DFT results

* pyrite-type palladium diselenide(001), 9.4 Å thick film: PET-OMAD-S (machine-learned potential) surface energy σ 0.32 J m⁻²
* clausthalite (lead selenide), (001)-oriented surface, 12.2 Å thick film: PBEsol surface energy σ 0.24 J m⁻²
* ordered W0.6Mo0.4(010) (Fmmm), 6.7 Å thick film: SevenNet-l3i5 (machine-learned potential) surface energy σ 2.83 J m⁻²
* Mn2Al5 (P4/mbm), (100) surface, 8.8 Å film: PET-OMat-S (machine-learned potential) surface energy σ 1.54 J m⁻²
* C2HfSi(11-20) (P3m1), 10.0 Å thick film: LDA surface energy σ 1.59 J m⁻²
* ordered Sn0.5Si0.5O2(001) (P-421m), 11.9 Å thick film: PBEsol surface energy σ 2.52 J m⁻²
* TaAg3 (Pm-3m), (111) surface, 7.2 Å film: SevenNet-l3i5 (machine-learned potential) surface energy σ 0.93 J m⁻²
* CoFe(001) (Imma), 16.1 Å thick film: MACE-MPA-0 (machine-learned potential) surface energy σ 2.29 J m⁻²
* GeNiTiV(100) (Pmn21), 8.4 Å thick film: optB86b-vdW (remark: doubtful: it includes the strain energy of another functional's geometry) surface energy σ 1.98 J m⁻²
* NaSbTe2(11-20) (P3m1), 13.0 Å thick film: r2SCAN (remark: doubtful: it includes the strain energy of another functional's geometry) surface energy σ 0.06 J m⁻²
* CGeSi2(11-20) (R3m), 10.0 Å thick film: PBE (remark: doubtful: it includes the strain energy of another functional's geometry) surface energy σ 0.30 J m⁻²
* hafnium germanate(001) (I41/a), 10.6 Å thick film: MACE-MPA-0 (machine-learned potential) surface energy σ 0.89 J m⁻²
* Cu2Ni(010) (Immm), 10.6 Å thick film: vdW-DF-cx (remark: doubtful: it includes the strain energy of another functional's geometry) surface energy σ 2.56 J m⁻²
* GaAl4PAs4 (R3m), (11-20) surface, 4.0 Å film: PET-OMAD-S (machine-learned potential) surface energy σ 0.68 J m⁻²
* CN2Nb3(010) (Immm), 4.4 Å thick film: PBE surface energy σ 1.23 J m⁻²
* ordered InP0.2As0.8(100) (I-4m2), 6.5 Å thick film: r2SCAN (remark: doubtful: it includes the strain energy of another functional's geometry) surface energy σ 0.64 J m⁻²
* YAlSi (Cmcm), (100) surface, 6.0 Å film: AM05 (remark: doubtful: it includes the strain energy of another functional's geometry) surface energy σ 1.49 J m⁻²
* ordered Hf0.5Zr0.5O2(001) (P21), 15.9 Å thick film: MACE-MPA-0 (machine-learned potential) (remark: doubtful: the cells may differ in a second way, such as a distortion that only some of them made, so their differences needn't come from the stated change) surface energy σ 2.25 J m⁻²
* AlGaInSb3(010) (Cm), 13.3 Å thick film: r2SCAN (remark: doubtful: it includes the strain energy of another functional's geometry) surface energy σ 0.49 J m⁻²
* NiPdSi2(010) (Pmc21), 5.8 Å thick film: PBEsol surface energy σ 2.03 J m⁻²
* α-quartz SiO2 (P3121), (0001) surface, 5.4 Å film: PBE (remark: doubtful: it includes the strain energy of another functional's geometry) surface energy σ 2.22 J m⁻² [lab value: SiO2 (quartz, P3121): mean surface energy 0.78 J/m² (powder)]
* Si8VW3(010) (Immm), 7.9 Å thick film: r2SCAN+rVV10 (remark: doubtful: it includes the strain energy of another functional's geometry) surface energy σ 2.78 J m⁻²
* ordered PbSe0.2Te0.8(11-20) (R-3m), 4.5 Å thick film: PBEsol surface energy σ 0.26 J m⁻²
* AgCo(10-10) (R-3m), 5.5 Å thick film: r2SCAN (remark: doubtful: it includes the strain energy of another functional's geometry) surface energy σ 1.25 J m⁻²
* GaN6Sc5(100) (C2/m), 20.3 Å thick film: WC (remark: doubtful: it includes the strain energy of another functional's geometry) surface energy σ 1.25 J m⁻²
* MoTi(100) (Cmmm), 11.1 Å thick film: PET-MAD-S 1.6 (machine-learned potential) surface energy σ 2.70 J m⁻²
* ordered In0.5Al0.5N(010) (Pna21), 13.3 Å thick film: PBEsol surface energy σ 1.88 J m⁻²
* LaCu2InO4 (C2/m), (010) surface, 5.5 Å film: LDA (remark: doubtful: it includes the strain energy of another functional's geometry) surface energy σ 0.87 J m⁻²
* HfS4Sn(110) (Imma), 5.1 Å thick film: PET-MAD-S 1.6 (machine-learned potential) surface energy σ 0.48 J m⁻²
* ordered Cd0.75Zn0.25Se0.5Te0.5(010) (Cm), 6.6 Å thick film: PBE surface energy σ 0.23 J m⁻²
* L11 NiCu (R-3m), (11-20) surface, 7.4 Å film: PBEsol surface energy σ 2.40 J m⁻²
* Ag (Fm-3m), (111) surface, 12.0 Å film: RPBE+D3 (remark: doubtful: it includes the strain energy of another functional's geometry) surface energy σ 1.24 J m⁻² [lab value: Ag (Fm-3m): mean surface energy 1.1 J/m² (at the melting point)]